First-principles data

NbRhAl5 in #123 / DFT-PBEsol / softest optical mode frequency at q = 0 (negative if unstable): 146.5 1/cm
MgCu2SiSSe3 in Cm / DFT-PBEsol / softest optical mode frequency at q = 0 (negative if unstable): 57.25 1/cm
Pt5CuP in #123 / PET-OMat-S (machine-learned potential) / softest optical mode frequency at q = 0 (negative if unstable): 52.01 1/cm
Ni6In2SnSb in #187 / PET-OMat-S (machine-learned potential) / softest optical mode frequency at q = 0 (negative if unstable): 62.21 1/cm
ScInN2 in #166, on the lattice of YScN2 / DFT-r2SCAN / softest optical mode frequency at q = 0 (negative if unstable): 102.5 1/cm
ScPt2Au in P4/mmm / PET-OMAD-S (machine-learned potential) / softest optical mode frequency at q = 0 (negative if unstable): 108.9 1/cm
CoAu2Ni3Si6 in #99 / MACE-MPA-0 (machine-learned potential) (remark: doubtful: it relaxed to a cell whose proportions differ from the given one's by over 8%) / softest optical mode frequency at q = 0 (negative if unstable): 24.24 1/cm
Rb2I3BrF2 in #107 / N12 / softest optical mode frequency at q = 0 (negative if unstable): 26.97 1/cm
γ-titanium aluminide, +2.25% uniaxial strain along [110] / DFT-PBEsol / softest optical mode frequency at q = 0 (negative if unstable): 261.4 1/cm
Ag2HgSnSTe3 in #9 / DFT-PBEsol / softest optical mode frequency at q = 0 (negative if unstable): 19.23 1/cm
HfPd2In in #123, +1.6% biaxial strain in the (001) plane, other dimensions held / DFT-r2SCAN / softest optical mode frequency at q = 0 (negative if unstable): 74.57 1/cm
Al4P3As in #160 / PET-OMat-S+D3(BJ) (machine-learned potential) / softest optical mode frequency at q = 0 (negative if unstable): 64.28 1/cm